First-principles data

## Sr2SiF8 (space group No. 12), +2% [001] uniaxial strain
SevenNet-l3i5 (machine-learned potential) results
remark: without LO-TO splitting
highest optical phonon frequency at Γ: 784 cm⁻¹

## Cs2PdS2 (space group No. 71)
SCAN results
remark: doubtful
m_e*: 1.44 mₑ

## Sn5GeAs6 (space group No. 8)
MS1 results
remark: doubtful: it includes the strain energy of another functional's geometry
formation energy referenced to the C2/m phases of GeAs and SnAs: 8.743 meV per atom

## MgCd5Se4Te2 (space group No. 156)
PBEsol results
remark: without LO-TO splitting
highest optical phonon frequency at Γ: 257 cm⁻¹

## ZrW3B4 (space group No. 25)
PET-OMAD-S (machine-learned potential) results
remark: without LO-TO splitting
highest optical phonon frequency at Γ: 670 cm⁻¹

## Ta2CrRu (space group Fm-3m)
GAM results
average volume per atom: 15.3 Å³ per atom

## NbOBr2I (space group No. 12)
r2SCAN+D3(BJ) results
calculated band-gap energy: 1.04 eV

## SrCaCd2Sn2 (space group No. 156)
PBEsol results
D(E) averaged from about 0.2 eV below to about 0.2 eV above E_F: 0.120 states/eV per atom
Voigt–Reuss–Hill shear modulus: 31.97 GPa
aggregate Young's modulus Y (VRH): 77.82 GPa
elastic constant C11: 95.98 GPa
elastic constant C12: 39.33 GPa
elastic constant C13: 22.67 GPa

## Li2Nb2Se3O (space group No. 156)
MS-PBEl results
m_e*: 0.59 mₑ

## Al4Sb3As (space group No. 221)
r2SCAN results
density ρ: 5.114 g/cm3
mean nearest-neighbour distance: 2.813 angstrom
cell parameter a: 5.625 angstrom
average distance between As and its 6 nearest neighbours: 2.813 angstrom
average distance between Sb and its 6 nearest neighbours: 2.813 angstrom

## Bi4As2Se3 (space group No. 164), -2% [1-100] uniaxial strain
r2SCAN+D3(BJ) results
remark: without LO-TO splitting
highest optical phonon frequency at Γ: 183 cm⁻¹

## Ag2CuSiSSe3 (space group No. 8), same cell size and shape as Ag2CdSiSSe3
BEEF-vdW results
D(E) averaged from about 0.2 eV below to about 0.2 eV above E_F: 0.800 states/eV per atom

## Ti3Mo (space group No. 63)
PET-OMAD-S (machine-learned potential) results
bulk modulus B_0: 123 GPa

## TaRuCo (space group No. 194), ε = +3% along [0001], all other strain components zero
v2-sregTM results
D(E) averaged from about 0.2 eV below to about 0.2 eV above E_F: 0.645 states/eV per atom

## RbK4CuSb2 (space group No. 166)
HSE06 results
ΔE_f: -0.44 eV atom⁻¹

## Zn5Se4Te (space group No. 44)
PBEsol results
remark: doubtful
mean clamped-ion dielectric constant: 7.865
direction-averaged n(0): 2.804

## YB2 (space group No. 139)
r2SCAN results
ΔE_f: 0.29 eV atom⁻¹

## KAlC2O6 (space group No. 148)
r2SCAN-L results
m_e*: 1.37 mₑ

## LaAuGa3 (space group No. 107)
r2SCAN results
electrical resistivity at 300 K: 22.0 uOhm cm

## SrIn4 (space group No. 139), same cell size and shape as KIn4
r2SCAN+SOC results
calculated band-gap energy: 0.00 eV

## Ca3MgO4 (space group No. 65), +1.6% [001] uniaxial strain
BEEF-vdW results
average volume per atom: 13.3 Å³ per atom

## Sr2TaO4 (space group No. 139), at a pressure of 2 GPa
MACE-MPA-0 (machine-learned potential) results
average volume per atom: 14.6 Å³ per atom

## AgCuIn2Te4 (space group No. 121), (001) biaxial strain, ε_∥ = +2%, ε_⊥ = 0
r2SCAN+D3(BJ) results
remark: doubtful: the gap is so narrow that the bands may be crossed or inverted
calculated minimum vertical band gap: 0.145 eV

## Na3Li3TePo2 (space group No. 44), +1.5% [001] uniaxial strain
HSE06 results
calculated band-gap energy: 2.48 eV

## La2PdCu (space group No. 225)
HSE06 results
D(E) averaged from about 0.2 eV below to about 0.2 eV above E_F: 0.721 states/eV per atom
Voigt–Reuss–Hill shear modulus: 18.67 GPa
aggregate Young's modulus Y (VRH): 50.84 GPa
elastic constant C11: 93.89 GPa
elastic constant C12: 44.84 GPa
elastic constant C44: 15.54 GPa

## CsSrIrH6 (space group No. 216)
SevenNet-l3i5 (machine-learned potential) results
ΔE_f: -0.42 eV atom⁻¹

## Cs3H2Br (space group No. 164)
PBEsol results
static dielectric constant ε_0: 8.1

## Ir2Bi2SeS (space group P21)
PBEsol results
average volume per atom: 20.0 Å³ per atom

## SrGeSO6 (space group No. 149)
HSE06 results
remark: doubtful: it includes the strain energy of another functional's geometry
ΔE_f: -1.71 eV atom⁻¹

## YAu4Ag2 (space group No. 139)
PET-MAD-S 1.6 (machine-learned potential) results
average volume per atom: 19.5 Å³ per atom

## Zr3Pb (space group No. 194)
PBEsol results
D(E) averaged from about 0.2 eV below to about 0.2 eV above E_F: 0.852 states/eV per atom

## PbSn5Se6 (space group No. 12), applied [001]–[010] shear of +3.6%
HISS results
calculated band-gap energy: 0.00 eV